DFT results

[r²SCAN+rVV10 with HSE06 band edges] tetragonal BaTiO3(110)/GaAs(110) junction: barrier height for holes going from BaTiO3 to GaAs = -3.26 eV, barrier height for electrons going from GaAs to BaTiO3 = -1.28 eV